## Cd$_{4}$TeSe$_{3}$ (I$\bar{4}$2m), temperature: 300, bands: hse06, carriers: electrons, doping: 19
AMSET without the carriers' screening of phonons (r2SCAN's bands fitted to HSE06's, with spin-orbit coupling) results
mobility of electrons at 300 K by AMSET: 485 cm²/(V s)
mobility of electrons at 300 K by AMSET along the second-best axis: 473 cm²/(V s)
share of polar phonons in the pure crystal's scattering of electrons at 300 K: 97 %
rate at which polar phonons scatter electrons in the pure crystal at 300 K: 30.7 per ps
mobility with 10¹⁹ electrons per cm³ at 300 K by AMSET: 254 cm²/(V s)
conductivity with 10¹⁹ electrons per cm³ at 300 K by AMSET: 406 S/cm

## Ag$_{2}$InAlTe$_{4}$ (I$\bar{4}$)
AMSET without the carriers' screening of phonons (r2SCAN's bands fitted to HSE06's, with spin-orbit coupling) results
mobility of electrons at 300 K by AMSET: 710 cm²/(V s)
peak power factor with electrons at 300 K by AMSET: 4.5 μW/(cm K²)
Seebeck coefficient with 10¹⁹ electrons per cm³ at 300 K by AMSET: -89 μV/K
peak figure of merit with electrons at 300 K for an assumed lattice: 0.12
mobility of electrons at 300 K by AMSET along the second-best axis: 703 cm²/(V s)
rate at which polar phonons scatter electrons in the pure crystal at 300 K: 17.9 per ps

## BiSb$_{3}$Te$_{6}$ (R3m)
AMSET without the carriers' screening of phonons (r2SCAN's bands fitted to HSE06's, with spin-orbit coupling) results
mobility of electrons at 300 K by AMSET: 277 cm²/(V s)
peak power factor with electrons at 300 K by AMSET: 8.0 μW/(cm K²)
Seebeck coefficient with 10¹⁹ electrons per cm³ at 300 K by AMSET: -142 μV/K
peak figure of merit with electrons at 300 K for an assumed lattice: 0.19
mobility of electrons at 300 K by AMSET along the second-best axis: 390 cm²/(V s)
rate at which polar phonons scatter electrons in the pure crystal at 300 K: 24.6 per ps

## BeZnSn$_{2}$As$_{4}$ (I$\bar{4}$), temperature: 300, bands: hse06, carriers: electrons, doping: 19
AMSET without the carriers' screening of phonons (r2SCAN's bands fitted to HSE06's, with spin-orbit coupling) results
mobility of electrons at 300 K by AMSET: 2201 cm²/(V s)
mobility of electrons at 300 K by AMSET along the second-best axis: 2375 cm²/(V s)
share of polar phonons in the pure crystal's scattering of electrons at 300 K: 93 %
rate at which polar phonons scatter electrons in the pure crystal at 300 K: 5.7 per ps
mobility with 10¹⁹ electrons per cm³ at 300 K by AMSET: 536 cm²/(V s)
conductivity with 10¹⁹ electrons per cm³ at 300 K by AMSET: 858 S/cm